When the (100) surface of LaY4P5 in Immm (8.0 Å film) is calculated with r2SCAN+SOC, the conduction band minimum below the vacuum level is 3.59 eV.

When carbon nitride imide (HC$_{2}$N$_{3}$) is calculated with DFT-HSE06, the theoretical band gap is 6.13 eV.

We ran MS1 on a neutral Fr vacancy (6-fold site) in Fr4IrO4 in C2/m (36-atom cell) (remark: not the ground state; doubtful) and found that its theoretical max. energy gap near E$_{F}$ is 0.542 eV.

We ran DFT-r2SCAN on Mn substituting for Fe in ZrFe4Au in F-43m (1 in 16) and found that its ΔE$_{sub}$ is 0.22 eV.

We ran DFT-r2SCAN on the (10-11) surface plane of hexagonal VNi$_{6}$Ge$_{6}$ (vanadium nickel germanide) in P6/mmm (7.5 Å film) and found that its theoretical band gap is 0.00 eV.

When Nb substituting for Si ($\mathrm{Nb_{Si}}$) (next to 4 Hf and 4 Si) in monoclinic HfSi$_{2}$ (hafnium silicide) in C2/c (1 in 20) is calculated with DFT-r2SCAN, the length of lattice vector a is 3.768 angstrom, the unit cell dimension b is 14.28 angstrom, the lattice parameter c is 3.652 angstrom, the average bond length at the dopant site (8 nearest neighbors) is 2.775 angstrom and the lattice volume change on a per-atom basis is 1.183 %.

When the (110) surface plane of cubic ZrAu$_{2}$Al intermetallic in Fm-3m (9.3 Å film) is calculated with optPBE-vdW (remark: doubtful: it includes the strain energy of another functional's geometry), the surface energy per unit area is 1.29 J/m^2.

When the (110) surface plane of monoclinic V$_{8}$Mo$_{3}$ intermetallic in C2/m (7.9 Å film) is calculated with rMS-RPBEl, the density of states N(E) averaged over approximately E$_{F}$ ± 0.2 eV is 1.132 states/eV per atom.

We ran DFT-r2SCAN on Pb substituting for Al ($\mathrm{Pb_{Al}}$) (14-fold site) in monoclinic LuMn$_{4}$Al$_{8}$ intermetallic in C2/m (1 in 16) and found that its length of lattice vector a is 10.08 angstrom, its unit cell dimension b is 8.743 angstrom, its lattice parameter c is 4.913 angstrom, its average bond length at the dopant site (14 nearest neighbors) is 2.930 angstrom and its lattice volume change on a per-atom basis is 2.617 %.

We ran HISS on Sb substituting for Se ($\mathrm{Sb_{Se}}$) (next to 3 Hf) in trigonal HfZrSe$_{2}$Te$_{2}$ in P-3m1 (1 in 16) and found that its density of states N(E) averaged over approximately E$_{F}$ ± 0.4 eV is 0.112 states/eV per atom.

We ran revTPSS on Zn substituting for Al ($\mathrm{Zn_{Al}}$) in orthorhombic Ga$_{3}$AlP$_{3}$As in Pmm2 (1 in 4) (remark: doubtful: it includes the strain energy of another functional's geometry) and found that its ΔE$_{sub}$ is 1.41 eV.

When the (10-10) surface plane of trigonal SrSn$_{2}$Se$_{3}$ (strontium tin selenide) in P-3m1 (7.4 Å film) is calculated with HSEsol, the ionisation energy is 5.20 eV.

When La2Ir4CuGa3 in P-4m2 is calculated with N12, the density of states N(E) averaged over approximately E$_{F}$ ± 0.4 eV is 0.467 states/eV per atom.

When tetragonal Sr2CoWO6(100) in I4/m, no. 87 (8.3 Å thick) is calculated with MACE-MPA-0 (machine-learned potential) (remark: not the ground state), the surface energy per unit area is 1.04 J/m^2.

We ran MS1 on the (110) surface plane of tetragonal Hf$_{2}$TaRu intermetallic in P4/mmm (6.8 Å film) and found that its theoretical band gap is 0.00 eV.

When the (100) surface of In2GaAs2Sb in I-4m2 (8.6 Å film) is calculated with DFT-PBEsol, the ionisation energy is 4.59 eV.

We ran DFT-PBEsol on a (101) film of Ra2TeH2 (about 8 Å thick (on the ordered crystal's own axes), with I for the outermost H) and found that its vertical height h between the lowest and highest atoms is 8.971 angstrom and its distance from a substituted site to the nearest host atom in the film is 3.484 angstrom.

We ran r2SCAN+rVV10 on the (100) surface of BaCaPt in P4/nmm (7.1 Å film) and found that its theoretical band gap is 0.00 eV.

When the (11-20) surface of CsLuTe2 in P63/mmc (8.8 Å film) is calculated with DFT-PBEsol, the conduction band minimum below the vacuum level is 2.58 eV.

When monoclinic HfTa$_{2}$MoC$_{4}$ (hafnium tantalum molybdenum carbide) in C2/m is calculated with rMS-RPBEl (remark: doubtful: it includes the strain energy of another functional's geometry), the formation enthalpy is -0.52 eV/atom.

We ran DFT (LDA) on alpha-YC$_{2}$ and found that its density of states N(E) averaged over approximately E$_{F}$ ± 0.4 eV is 0.267 states/eV per atom.

We ran DFT-r2SCAN on the (110) surface plane of tetragonal ordered Ta$_{1.5}$Nb$_{0.5}$Mo in P4/mmm (9.1 Å film) and found that its WF is 4.64 eV.

When ordered SnCd3Te0.5S0.5Se3 in Amm2, no. 38 is calculated with BEEF-vdW, the mean atomic volume is 25.6 Å³ per atom.

We ran DFT-HSE06 on the (010) surface of Cu6Zn5Al in Cmmm (18.9 Å film) (remark: doubtful: it includes the strain energy of another functional's geometry) and found that its surface energy per unit area is 1.23 J/m^2.

When orthorhombic Co$_{6}$CuPd intermetallic in Pmm2 is calculated with PET-OMat-S (machine-learned potential), the mean atomic volume is 11.6 Å³ per atom.

When monoclinic Sr$_{2}$PdNiAs$_{4}$ (strontium palladium nickel arsenide) in Pm is calculated with MACE-MPA-0 (machine-learned potential), the mean atomic volume is 21.3 Å³ per atom.

We ran HSE12s on the (11-20) surface of YSc2S3 in P-3m1 (3.7 Å film) and found that its density of states N(E) averaged over approximately E$_{F}$ ± 0.2 eV is 0.828 states/eV per atom.

We ran r2SCAN+SOC on the (010) surface plane of monoclinic WIrRh intermetallic in P2$_{1}$/m (6.5 Å film) and found that its density of states N(E) averaged over approximately E$_{F}$ ± 0.2 eV is 1.115 states/eV per atom.

We ran SCAN+rVV10 on a neutral Ga-on-Al antisite defect ($\mathrm{Ga_{Al}}$) (next to 1 P and 3 Sb) in orthorhombic GaAl$_{4}$P$_{2}$Sb$_{3}$ in Imm2 (30-atom cell, from the pure elements) (remark: doubtful: it includes the strain energy of another functional's geometry) and found that its E$_{f}$ is 0.23 eV.

We ran DFT-HSE06 on Mg4Au2Zn in R-3m and found that its density of states N(E) averaged over approximately E$_{F}$ ± 0.4 eV is 0.274 states/eV per atom.

When the (110) surface plane of tetragonal Ti$_{5}$NbCo$_{4}$ intermetallic in P4/mmm (8.3 Å film) is calculated with BEEF-vdW, the net spin moment is 0.08 μB per atom.

When PbGeSe2 in Cm is calculated with r2SCAN+rVV10, the mean atomic volume is 27.6 Å³ per atom.